Computed values

formula, space group, case, method, work function φ [eV]
SrBiAs(001), Cmcm, slab thickness = 10.8 Å, r²SCAN+D3(BJ)+SOC, 3.43